formula  space group  system  theory  remark  result
EtCOOH adsorbed on bare Ge(100), with buckled dimers (p(2×2))  -  coverage 0.78 per nm², intact  ωB97M-V//r²SCAN+rVV10  the same calculation in r2SCAN+rVV10 missed its lab check  adsorption energy (negative if bound) -1.08 eV
pristine Co(0001) compared to a-TiO₂ with a surface OH density of 4.1 per nm²  -  initial uptake of TiCl4 with no inhibitor, precursor at 10 Pa  transition-state theory on r²SCAN+rVV10 (no better than guessing on published processes)  this method missed its lab check on sticking probabilities; first steps on ideal surfaces, not a film's selectivity; one patch of a glass that a learned potential made; this approach missed its lab check on selectivity; uptake on Co(0001) may be too high; uptake on TiO2 may be too high  orders of magnitude by which uptake on Co(0001) is faster than on TiO₂ at 150 °C 0.0; orders of magnitude by which uptake on Co(0001) is faster than on TiO₂ at 250 °C 0.0; orders of magnitude by which uptake on Co(0001) is faster than on TiO₂ at 350 °C 0.0
TaC  Fm-3m  randomly placed S atoms on C sites, 2.9 per 100 lattice sites, or 6% of the C sites  LDA on PBEsol geometries  -  DOS at EF 0.33 states/(eV atom)
clean Al(110) surface after uptake of 13.3 Cl atoms/nm²  -  reaction Cl(g) → Cl(surface), 0.90 nm² cell  r²SCAN+rVV10  this method missed its lab check; a rebuilt layer, which a real surface needn't reach  ΔEr averaged over coverage from 0 to this value -3.72 eV
atomic P adsorbate on the RuAl(100) surface with Al termination  -  -  rev-vdW-DF2  -  sum of net atomic Bader charges over the adsorbate -1.75 e; ΔΦ upon adsorption (1 adsorbate per 1.07 nm²) 0.50 eV; maximum harmonic vibrational wavenumber of the adsorbate 255 cm-1
monoclinic (P21/c) ZrO2 with Y on 6.25% of the cation sites and Nb on 6.25% of the cation sites  -  clamped to the polar phase's (001) plane at -2% biaxial strain, in its own lowest orientation, one quasi-random Zr28Y2Nb2O64 cell  r²SCAN+rVV10  -  monoclinic β angle 97.8 °; cell volume divided by the number of cation sites 34.12 Å^3; σin-plane, mean (+ tensile, − compressive) -9.4 GPa
cubic InP  F4̄3m, No. 216  Al substituting for In at an intrinsic stacking fault (ISF) on (111), charge 0, relative to its site in the bulk  r²SCAN (VASP)  not checked against measurements  segregation energy in a hexagonally stacked layer 0.4 Å from the fault centre towards the cation face 0.014 eV; site energy at 3.0 Å from the fault center toward the anion face (hexagonal stacking) 0.016 eV; segregation energy in a cubic-stacked layer 3.9 Å from the fault centre towards the cation face -0.003 eV; segregation energy in a cubic-stacked layer 10.7 Å from the fault centre towards the cation face 0.000 eV
amorphous phase of In-Ga-Zn-O with 2:1:1 cation stoichiometry  -  O atom (bonded to 4 In; 3.02 Å from the defect) at an O vacancy holding one H (charge +1; as H on metal; the missing O was bonded to 1 In, 1 Ga and 1 Zn; nearest metals Zn at 1.7 Å, In at 2.1 Å, Ga at 2.5 Å, Ga at 3.0 Å and Zn at 3.6 Å)  HSE06 on r²SCAN geometries  such values missed their lab check; a learned potential made the glass; includes a lasting rearrangement of the glass  C_Q (e²qQ/h) of ¹⁷O -1.61 MHz
cobalt cluster (n = 5) on a bare TiN(100) substrate  -  lowest form found, unreacted with the surface  RPBE  the same calculation in r2SCAN+rVV10 missed its lab check  Eb/n relative to isolated adatoms (positive = attractive) 1.20 eV; energy to remove one atom from the cluster as an isolated adatom 2.09 eV; energy per metal atom referenced to the bulk phase of the metal 1.29 eV; Eb = (E_slab + n E_atom − E_cluster/slab)/n 3.06 eV; reaction energy for dissociation into adsorbed fragments of 3 and 2 atoms 2.42 eV
rhombohedral ZnInGaO₄  R3m, No. 160  point defect Ti_Zn, ordered model, charge +2, no free-carrier scattering, 1e20 defects/cm³  PBEsol (partly with r²SCAN force constants) + T-matrix and Boltzmann transport  the same calculation in r2SCAN missed its lab check on dopants that give free carriers; the defect's scattering is probably a little low; the real, disordered material conducts heat much less well  average defect scattering rate of 0.5 THz phonons from the force-constant difference alone 0.020 ns⁻¹; average defect scattering rate of 1 THz phonons from the force-constant difference alone 0.33 ns⁻¹; average defect scattering rate of 1.5 THz phonons from the force-constant difference alone 2.1 ns⁻¹; average defect scattering rate of 2 THz phonons from the force-constant difference alone 20 ns⁻¹; average defect scattering rate of 3 THz phonons from the force-constant difference alone 32 ns⁻¹; average defect scattering rate of 4 THz phonons from the force-constant difference alone 51 ns⁻¹
amorphous Si₃N₄, surface groups: 4.3 NH₂/nm² + 4.3 NH/nm²  -  reaction N-H* + Ru(EtCp)2 → N-Ru(EtCp)* + EtCpH (Ru(EtCp)2 = bis(ethylcyclopentadienyl)ruthenium) at a full inhibitor layer of butylamine (bound by BuNH2 → C4H11N*; 1.7 per nm²), 1.16 nm² cell, gas at 10 Pa  transition-state theory on optB88-vdW//r²SCAN+rVV10  not checked against measurements; an unconfirmed saddle; its edge-sharing tetrahedra may be unusually reactive; one patch of a glass that a learned potential made; the slab has a lower form; with estimated vibrations  Ea(from adsorbed state, 250 °C) in the Arrhenius rate law 2.31 eV; log k (base 10, k in s⁻¹) for the surface reaction from the adsorbed state at 250 °C -9.3; common logarithm of the rate coefficient for the reverse process (per second) at 250 °C 8.8; log10 of the reaction probability per surface collision at 250 °C -15.7
fcc Ir Σ11 (113)[11̄0] symmetric tilt grain boundary containing O solute  -  substituting for Ir 0.5 Å from the boundary plane, one solute atom per 0.86 nm²  r²SCAN  this method missed its lab check; the solute relaxes over 1 Å off that site  solute segregation energy, referenced to a substitutional site in bulk Ir (negative values favour segregation) -0.61 eV
wurtzite GaN  P63mc  interstitial N, charge +2, spin 1/2, about C1 symmetry, nucleus: Ga with 4 N at 1.91 to 1.96 Å, 4.64 Å from the atom with the most spin  HSE06  the isotropic part lacks core polarization  ⁶⁹Ga A-tensor eigenvalue of least magnitude 8.51 MHz; middle principal value of A(⁶⁹Ga) by magnitude 8.62 MHz; principal value of A(⁶⁹Ga) with the greatest magnitude 12.7 MHz
substitution of C₂H₃O₂⁻ for H₂O in aqueous [Al(H₂O)₆]³⁺ to form [Al(C₂H₃O₂)(H₂O)₅]²⁺  -  ligand, in any protonation state: acetate  ωB97M-V/SMD//B3LYP-D4 with 12 explicit outer waters plus a DLPNO-CCSD(T) correction found without them  the same calculation in ωB97M-V/SMD missed its lab check; the method's mean absolute error on like measurements is 2.3 log units  log stability constant (log₁₀ K) at 25 °C 3.9
Ti(0001)-supported Pt2 cluster  -  lowest flat-lying form  PBEsol  includes a change of the slab's own moment; the program warned about an electronic state; the slab's magnetism may be an artefact  minimum Pt–Pt distance within the cluster 2.99 angstrom; shortest distance to a surface Ti atom 2.42 angstrom; cluster-projected net spin moment, Hirshfeld scheme 0.0 μB; binding energy of the cluster to the surface, relative to the free cluster in the same frozen geometry (positive if bound) 13.44 eV
tetragonal Sc₂Ni₂Sn  P4/mbm, No. 127  r2SCAN structure  HSE06 + Boltzmann transport with a constant mean free path  not checked against measurements  transverse Lorentz-force magnetoresistance Δρ/ρ (mean over three axes, B × MFP = 100 T nm) 0.99 %; transverse Lorentz-force magnetoresistance Δρ/ρ (mean over three axes, B × MFP = 1000 T nm) 28 %; ordinary (orbital) longitudinal magnetoresistance averaged over three axes at a field–mean-free-path product of 100 T nm 0.30 %; ordinary (orbital) longitudinal magnetoresistance averaged over three axes at a field–mean-free-path product of 1000 T nm 5.4 %